First-principles data

Within RPBE//rev-vdW-DF2, C2H5/Ir(211) (remark: the same calculation in rev-vdW-DF2 missed its lab check) is found to have a reaction energy of formation from gaseous CH4 and gaseous H2 of 1.05 eV.
Within r²SCAN+rVV10//rev-vdW-DF2, SiH2N(CH3)2/Mo(110) (remark: the same calculation in rev-vdW-DF2 missed its lab check) is found to have a ΔE_form (ref. CH4(g), NH3(g), SiH4(g), H2(g)) of -0.99 eV.